{"formula": "Ag", "sg": "Fm-3m", "case": "in tension along [111], other stresses relaxed", "xc": "r2SCAN", "remark": "past the first instability in r2SCAN", "d_min(Ag–Ag) at peak stress (neighbor pairs of the unstrained lattice) [angstrom]": 2.81, "maximum Ag-Ag distance at maximum stress among pairs that are neighbors at zero strain [angstrom]": 3.30}